Computed values

clean Ir(111) surface, surface Ir atom (bonded to 9 Ir, and to W of the adsorbate; level with the adsorbate-free surface's top heavy atom) beside intact adsorbed WCl5, 0.98 nm⁻² coverage; RPBE ΔSCF on r2SCAN+rVV10 geometries (remark: its lab check passed, but had no case like this); core-level Ir 4f7/2 binding energy (from the Fermi level, calibrated to one measured line): 60.60 eV; core-level Ir 4f7/2 binding-energy shift (relative to the substrate's own line): -0.21 eV